First-principles data

Task: estimate the BLYP result for a (100)-oriented YTiSi surface (#129) (d_slab = 4.0 Å) (remark: doubtful).
Answer: magnetization M 0.37 μB/atom